We ran DD-PBE0 on HSE06 geometries on substitutional Ti in diamond (C) (charge +1, spin 1/2, about C1 symmetry, nucleus: C with 4 C at 1.53 to 1.55 Å, 3.63 Å from the atom with the most spin) and found that its isotropic ¹³C hyperfine coupling constant is 4.87 MHz, its ¹³C anisotropic hyperfine parameter b (A∥ = a + 2b) is 2.29 MHz and its Voronoi spin population of the atom is 0.015 electrons.
When a pair made of substitutional Cl on the C site and substitutional vanadium on the Si site in 4H-SiC (4H polytype, charge +1, spin 3/2, on the quasi-cubic site of C and the quasi-cubic site of Si, about Cs symmetry, nucleus: C with 4 Si at 1.87 to 1.89 Å, 5.9 Å from the atom with the most spin) is calculated with DD-PBE0 on HSE06 geometries, the isotropic ¹³C hyperfine coupling constant is 9.73 MHz, the ¹³C anisotropic hyperfine parameter b (A∥ = a + 2b) is 0.43 MHz and the Voronoi spin population of the atom is 0.026 electrons.